Calculated properties

When Ac4Ir3 in I-43d is calculated with GGA-PBEsol, the fully quasi-harmonic average linear thermal expansivity at 300 K using the PBEsol functional is 13.7 ppm/°C and the proportion of the positive thermal expansion contribution cancelled by negative-Grüneisen phonons at 300 K in PBEsol is 0.0 %.

We ran GGA-PBEsol on DyPtGa in Pnma and found that its fully quasi-harmonic average linear thermal expansivity at 300 K using the PBEsol functional is 12.1 ppm/°C and its proportion of the positive thermal expansion contribution cancelled by negative-Grüneisen phonons at 300 K in PBEsol is 0.0 %.

We ran PBEsol, fully quasi-harmonic on Zr6CoSn2 in P-62m and found that its fully quasi-harmonic average linear thermal expansivity at 300 K using the PBEsol functional is 8.9 ppm/°C.

We ran GGA-PBEsol on BaRhP in P213 and found that its fully quasi-harmonic average linear thermal expansivity at 300 K using the PBEsol functional is 8.7 ppm/°C and its fraction of the positive thermal expansion canceled by negative-Grüneisen modes at 300 K (PBEsol) is 0.0 %.

We ran GGA-PBEsol on Li4Ti11B6O12 in P321 and found that its fully quasi-harmonic average linear thermal expansivity at 300 K using the PBEsol functional is 9.2 ppm/°C and its proportion of the positive thermal expansion contribution cancelled by negative-Grüneisen phonons at 300 K in PBEsol is 0.0 %.

When NbBeB in P-6m2 is calculated with GGA-PBEsol, the fully quasi-harmonic average linear thermal expansivity at 300 K using the PBEsol functional is 5.4 ppm/°C and the proportion of the positive thermal expansion contribution cancelled by negative-Grüneisen phonons at 300 K in PBEsol is 0.0 %.

We ran GGA-PBEsol on Zr5ZnSb3 in P63/mcm and found that its fully quasi-harmonic average linear thermal expansivity at 300 K using the PBEsol functional is 9.3 ppm/°C and its fraction of the positive thermal expansion canceled by negative-Grüneisen modes at 300 K (PBEsol) is 0.0 %.

When Tm3ScNi8Sn4 in Pm-3m is calculated with GGA-PBEsol, the fully quasi-harmonic average linear thermal expansivity at 300 K using the PBEsol functional is 18.3 ppm/°C and the proportion of the positive thermal expansion contribution cancelled by negative-Grüneisen phonons at 300 K in PBEsol is 0.0 %.

When CsBaOs4P4 in P4/mmm is calculated with PBEsol, fully quasi-harmonic, the fully quasi-harmonic average linear thermal expansivity at 300 K using the PBEsol functional is 11.0 ppm/°C.

When LaIrSi3 in I4mm is calculated with PBEsol, fully quasi-harmonic, the fully quasi-harmonic average linear thermal expansivity at 300 K using the PBEsol functional is 8.4 ppm/°C.

When YB2C2 in P4/mbm is calculated with GGA-PBEsol, the fully quasi-harmonic average linear thermal expansivity at 300 K using the PBEsol functional is 6.3 ppm/°C and the fraction of the positive thermal expansion canceled by negative-Grüneisen modes at 300 K (PBEsol) is 0.0 %.

When Y4PdGa12 in Im-3m is calculated with GGA-PBEsol, the fully quasi-harmonic average linear thermal expansivity at 300 K using the PBEsol functional is 16.4 ppm/°C and the fraction of the positive thermal expansion canceled by negative-Grüneisen modes at 300 K (PBEsol) is 0.0 %.

When Tl3Pb in Pm-3m is calculated with PBEsol, fully quasi-harmonic, the fully quasi-harmonic average linear thermal expansivity at 300 K using the PBEsol functional is 35.6 ppm/°C.

We ran PBEsol, fully quasi-harmonic on Ti2AlB2 in Cmmm and found that its fully quasi-harmonic average linear thermal expansivity at 300 K using the PBEsol functional is 7.6 ppm/°C.

When Ta2AuBe2 in P4/mbm is calculated with GGA-PBEsol, the fully quasi-harmonic average linear thermal expansivity at 300 K using the PBEsol functional is 7.2 ppm/°C and the proportion of the positive thermal expansion contribution cancelled by negative-Grüneisen phonons at 300 K in PBEsol is 0.0 %.

When Yb2TlPb2 in Cmmm is calculated with GGA-PBEsol, the fully quasi-harmonic average linear thermal expansivity at 300 K using the PBEsol functional is 26.2 ppm/°C, the fraction of the positive thermal expansion canceled by negative-Grüneisen modes at 300 K (PBEsol) is 0.0 % and the bulk modulus at 0 K times the square of the mean linear thermal expansion coefficient at 300 K (PBEsol) is 22.2 J/(m³ K²).

We ran GGA-PBEsol on GaGe2Sb in R3m and found that its fully quasi-harmonic average linear thermal expansivity at 300 K using the PBEsol functional is 7.1 ppm/°C and its fraction of the positive thermal expansion canceled by negative-Grüneisen modes at 300 K (PBEsol) is 16 %.

When LaVTcB6 in Imm2 is calculated with PBEsol, fully quasi-harmonic, the fully quasi-harmonic average linear thermal expansivity at 300 K using the PBEsol functional is 6.1 ppm/°C.

When Yb3LuPd4 in Im-3m is calculated with GGA-PBEsol, the fully quasi-harmonic average linear thermal expansivity at 300 K using the PBEsol functional is 15.7 ppm/°C and the fraction of the positive thermal expansion canceled by negative-Grüneisen modes at 300 K (PBEsol) is 1 %.

We ran GGA-PBEsol on MgPd6BBi in F-43m and found that its fully quasi-harmonic average linear thermal expansivity at 300 K using the PBEsol functional is 13.9 ppm/°C and its fraction of the positive thermal expansion canceled by negative-Grüneisen modes at 300 K (PBEsol) is 0.0 %.

When Cr4AlB4 in Immm is calculated with GGA-PBEsol, the fully quasi-harmonic average linear thermal expansivity at 300 K using the PBEsol functional is 6.3 ppm/°C and the fraction of the positive thermal expansion canceled by negative-Grüneisen modes at 300 K (PBEsol) is 0.0 %.

When NaZr3N4 in Pm-3m is calculated with GGA-PBEsol, the fully quasi-harmonic average linear thermal expansivity at 300 K using the PBEsol functional is 9.9 ppm/°C and the fraction of the positive thermal expansion canceled by negative-Grüneisen modes at 300 K (PBEsol) is 0.0 %.

When Zr2CN in R-3m is calculated with PBEsol, fully quasi-harmonic, the fully quasi-harmonic average linear thermal expansivity at 300 K using the PBEsol functional is 6.2 ppm/°C.

When SmNbO4 in C2/c is calculated with GGA-PBEsol, the fully quasi-harmonic average linear thermal expansivity at 300 K using the PBEsol functional is 10.7 ppm/°C and the proportion of the positive thermal expansion contribution cancelled by negative-Grüneisen phonons at 300 K in PBEsol is 0.0 %.